Si2GeC (P-4m2, #115)
functional: MS2
remark: doubtful: the cell and its end members may not have kept one structure
energy of mixing from SiGe and SiC in the F-43m structure: 439.0 meV/atom